Computed values

V2FeO6 (C2/m); r²SCAN+U with independent particles and r²SCAN+U's gap; variation of the optical absorption onset with polarisation: 0.85 eV; ε∞ (IPA): 6.36; abs. coeff. (589 nm): 1.51 per μm; photovoltaic efficiency limit for an absorber thickness of 50 nm: 6.8 %
α-Li3BN2, gap: HSE06, wavelength: 589, thickness: 500; r²SCAN with independent particles and HSE06's gap; variation of the optical absorption onset with polarisation: 0.34 eV; abs. coeff. (589 nm): 0.00 per μm; photovoltaic efficiency limit for an absorber thickness of 500 nm: 0.0 %; ε∞ (IPA): 3.67; Abbe number: 28.2